Calculated properties

harmonic transition-state theory on RPBE//rev-vdW-DF2 run on reaction Rh(hfac)(CO)2* → Rh(hfac)(CO)* + CO* on Rh(211) precovered with 5.6 CH3 per nm², 1.78 nm² cell, hfac: hexafluoroacetylacetonate (remark: may be too fast, as any rise to the separated fragments isn't counted; the reactant is unbound in this method, so this means little) finished: decadic logarithm of the forward rate coefficient in s⁻¹ at 200 °C = 7.8, decadic logarithm of the forward rate coefficient in s⁻¹ at 300 °C = 8.5, decadic logarithm of the forward rate coefficient in s⁻¹ at 400 °C = 8.9
harmonic transition-state theory on r2SCAN+rVV10//rev-vdW-DF2 run on reaction IrCp(CO)2* → Ir(cyclo[CCHCHCHCH])(CO)2* + H* on Ir(211) precovered with 7.7 CO per nm², cell cross-section 1.82 nm^2 (remark: the same calculation in rev-vdW-DF2 missed its lab check on clean surfaces' barriers; an adsorbate's ring lies on the surface, and has nearly left its metal; an adsorbed state may be short-lived; may be too fast, as any rise to the separated fragments isn't counted) finished: decadic logarithm of the forward rate coefficient in s⁻¹ at 200 °C = 4.5, decadic logarithm of the forward rate coefficient in s⁻¹ at 300 °C = 6.1, decadic logarithm of the forward rate coefficient in s⁻¹ at 400 °C = 7.2
harmonic transition-state theory on rev-vdW-DF2 run on Langmuir–Hinshelwood step H₂O* + Cl* → HCl* + OH* on the (110) surface of Mo precovered with 5.3 Cl per nm², cell cross-section 1.12 nm^2 (remark: this method missed its lab check on clean surfaces' barriers; the layer rearranges into a higher form than its reference, and a lower one may exist; the saddle has no imaginary mode on a rigid slab) finished: log₁₀(k1/s⁻¹), forward step, per site with θ = 1 for each adsorbed reactant, T = 200 °C = 2.9, log₁₀(k1/s⁻¹), forward step, per site with θ = 1 for each adsorbed reactant, T = 300 °C = 4.6, log₁₀(k1/s⁻¹), forward step, per site with θ = 1 for each adsorbed reactant, T = 400 °C = 5.9
harmonic transition-state theory on r2SCAN+rVV10//rev-vdW-DF2 run on reaction Al(N(CH3)2)Cl* → AlCl* + N(CH3)2* on Al/Cu-terminated θ-CuAl2(101) (remark: the same calculation in rev-vdW-DF2 missed its lab check on barriers) finished: decadic logarithm of the forward rate coefficient in s⁻¹ at 200 °C = 4.0, decadic logarithm of the forward rate coefficient in s⁻¹ at 300 °C = 5.6, decadic logarithm of the forward rate coefficient in s⁻¹ at 400 °C = 6.8, log10 of the backward rate constant in site⁻¹ s⁻¹ at 300 °C and unit coverages = 6.5
harmonic transition-state theory on optB88-vdW//rev-vdW-DF2 run on reaction SiH3CH3* → CH3* + SiH3* on Si-terminated CoSi2(111) precovered with 2.7 Me-amd per nm², 1.49 nm² cell, Me-amd: N,N'-dimethylacetamidinate (remark: the same calculation in rev-vdW-DF2 missed its lab check on clean surfaces' barriers; the layer rearranges into a lower form than its reference; the layer has a lower arrangement that the search missed; counts from the reactant's rearranged layer; the top may be too high, as its layer is in a higher form than the reactant's; the barrier may be too low, as DFT didn't follow the whole path) finished: decadic logarithm of the forward rate coefficient in s⁻¹ at 200 °C = -10.2, decadic logarithm of the forward rate coefficient in s⁻¹ at 300 °C = -6.1, decadic logarithm of the forward rate coefficient in s⁻¹ at 400 °C = -3.3
harmonic transition-state theory on RPBE//rev-vdW-DF2 run on the reaction CH3OH* → CH3O* + H* on Ru(0001) precovered with 3.1 Me-amd per nm², 1.59 nm² cell, Me-amd: N,N'-dimethylacetamidinate (remark: the reactant is unbound in this method, so this means little) finished: decadic logarithm of the forward rate coefficient in s⁻¹ at 200 °C = -5.7, decadic logarithm of the forward rate coefficient in s⁻¹ at 300 °C = -2.8, decadic logarithm of the forward rate coefficient in s⁻¹ at 400 °C = -0.8
harmonic transition-state theory on optB88-vdW//rev-vdW-DF2 run on the reaction CHOH* → CH* + OH* on Al/Ru-terminated RuAl(110) (remark: the same calculation in rev-vdW-DF2 missed its lab check on barriers) finished: decadic logarithm of the forward rate coefficient in s⁻¹ at 200 °C = 13.0, decadic logarithm of the forward rate coefficient in s⁻¹ at 300 °C = 13.1, decadic logarithm of the forward rate coefficient in s⁻¹ at 400 °C = 13.1, log10 of the backward rate constant in site⁻¹ s⁻¹ at 300 °C and unit coverages = 1.9
harmonic transition-state theory on optB88-vdW//rev-vdW-DF2 run on dissociation of adsorbed AlCl₃ into AlCl₂* and Cl* on the Al/Ni-terminated (110) surface of NiAl at a Cp precoverage of 3.7 nm⁻², cell cross-section 1.64 nm^2 (remark: the same calculation in rev-vdW-DF2 missed its lab check on clean surfaces' barriers; an adsorbed state may be short-lived; the saddle has no imaginary mode on a rigid slab; may be too fast, as any rise to the separated fragments isn't counted) finished: decadic logarithm of the forward rate coefficient in s⁻¹ at 200 °C = -2.1, decadic logarithm of the forward rate coefficient in s⁻¹ at 300 °C = 0.3, decadic logarithm of the forward rate coefficient in s⁻¹ at 400 °C = 2.0
harmonic transition-state theory on RPBE//rev-vdW-DF2 run on the reaction CH3CH(CH3)NCCH3* → CH3CH(CH3)NCCH2* + H* on Ni/Si-terminated NiSi(010) (axes b < a < c) finished: decadic logarithm of the forward rate coefficient in s⁻¹ at 200 °C = 2.3, decadic logarithm of the forward rate coefficient in s⁻¹ at 300 °C = 4.1, decadic logarithm of the forward rate coefficient in s⁻¹ at 400 °C = 5.4, log10 of the backward rate constant in site⁻¹ s⁻¹ at 300 °C and unit coverages = 5.4
harmonic transition-state theory on RPBE//rev-vdW-DF2 run on reaction Zr(CH3)Cp2* → ZrCp2* + CH3* on Al-terminated D023-ZrAl3(110) finished: decadic logarithm of the forward rate coefficient in s⁻¹ at 200 °C = 8.3, decadic logarithm of the forward rate coefficient in s⁻¹ at 300 °C = 9.1, decadic logarithm of the forward rate coefficient in s⁻¹ at 400 °C = 9.7, log10 of the backward rate constant in site⁻¹ s⁻¹ at 300 °C and unit coverages = 8.3
harmonic transition-state theory on r2SCAN+rVV10//rev-vdW-DF2 run on surface reaction Hf(N(CH₃)₂)4(NH₃)* → Hf(N(CH₃)₂)4* + NH₃* on HfN(100) with mixed Hf/N termination (remark: the same calculation in rev-vdW-DF2 missed its lab check on barriers) finished: decadic logarithm of the forward rate coefficient in s⁻¹ at 200 °C = 10.2, decadic logarithm of the forward rate coefficient in s⁻¹ at 300 °C = 11.0, decadic logarithm of the forward rate coefficient in s⁻¹ at 400 °C = 11.5, log10 of the backward rate constant in site⁻¹ s⁻¹ at 300 °C and unit coverages = 2.2
harmonic transition-state theory on rev-vdW-DF2 run on CH₃CCHC* → CH₂CCHC* + H* on the Sc/Si-terminated ScSi(010) surface (lattice constants c < a < b) (remark: this method missed its lab check on barriers) finished: decadic logarithm of the forward rate coefficient in s⁻¹ at 200 °C = 1.8, decadic logarithm of the forward rate coefficient in s⁻¹ at 300 °C = 3.7, decadic logarithm of the forward rate coefficient in s⁻¹ at 400 °C = 5.0, log10 of the backward rate constant in site⁻¹ s⁻¹ at 300 °C and unit coverages = 6.4
harmonic transition-state theory on rev-vdW-DF2 run on MoO₂Br₂* → MoOBr₂* + O* on Mo-precovered, Si-terminated tetragonal MoSi₂(112) (19.4 Mo/nm²), cell cross-section 1.24 nm^2 (remark: this method missed its lab check on clean surfaces' barriers; the surface itself rearranges; an adsorbed state may be short-lived; it may split as it lands; the barrier may be far too high, as the path may not begin at the reactant's lowest pose; may be too fast, as any rise to the separated fragments isn't counted) finished: decadic logarithm of the forward rate coefficient in s⁻¹ at 200 °C = 1.5, decadic logarithm of the forward rate coefficient in s⁻¹ at 300 °C = 3.5, decadic logarithm of the forward rate coefficient in s⁻¹ at 400 °C = 4.9
harmonic transition-state theory on optB88-vdW//rev-vdW-DF2 run on the reaction HCHO* → CH2* + O* on Si/Ti-terminated C54-TiSi2(131) (axes a < b < c) (remark: the same calculation in rev-vdW-DF2 missed its lab check on barriers) finished: decadic logarithm of the forward rate coefficient in s⁻¹ at 200 °C = 5.0, decadic logarithm of the forward rate coefficient in s⁻¹ at 300 °C = 6.4, decadic logarithm of the forward rate coefficient in s⁻¹ at 400 °C = 7.4, log10 of the backward rate constant in site⁻¹ s⁻¹ at 300 °C and unit coverages = -7.8, log10 γ at 300 °C, γ = reaction probability per gas-surface collision = 0.0